compound; case; theory; remark; initial-state O 1s ΔBE referenced to the defect-free host (1 atom, distance to defect center 3.4 Å, algebraic minimum over 2 nonequivalent sites at that distance) [eV]; initial-state O 1s core-level shift (CLS, binding-energy scale) from pristine bulk for one atom in the shell 3.4 Å from the defect center, higher in value of the shell's 2 site classes [eV]; O 1s initial-state CLS (binding-energy scale, perfect-crystal reference) of one atom at a distance of 3.5 Å from the defect centre [eV]
m-HfO2; silicon dopant on a hafnium site, in the q = 0 charge state; r²SCAN; such values missed their lab check; 0.03; 0.10; 0.04